Simulation summary

r²SCAN gives CaLaNS (R3m) a mean Ca Bader volume of 13.2 Å³, a mean La Bader volume of 20.5 Å³, a mean N Bader volume of 19.9 Å³ and a mean S Bader volume of 29.4 Å³.

r²SCAN gives Hf₃RuIr₂ (Cmmm) a mean Hf Bader volume of 12.5 Å³, a mean Ru Bader volume of 20.5 Å³ and a mean Ir Bader volume of 22.7 Å³.